Calculated properties

| Crystal | Symmetry | Method | Remark | Result |
|---|---|---|---|---|
| BaMgSi3 | I-4m2 | GGA-PBEsol | - | bulk modulus K 55 GPa |
| Rb2AgAsF6 | Fm-3m | GGA-PBEsol | without LO-TO splitting | top zone-centre optical mode 459 cm^-1 |